{"formula": "S4SeSr5", "sg": "C2/m", "case": "temp. 600 K", "xc": "r²SCAN+rVV10", "size of cubic forces relative to harmonic forces in per cent for classical thermal motion": 24, "% of heat-carrying phonon scattering from 4ph processes": 12, "coherences' conductivity κ_C as a percentage of total lattice thermal conductivity": 7}
{"formula": "Au2Th", "sg": "P6/mmm", "xc": "PBEsol with spin–orbit coupling", "electrical resistivity along the a axis at room temperature [μΩ cm]": 24, "c-axis resistivity at room temperature [μΩ cm]": 18}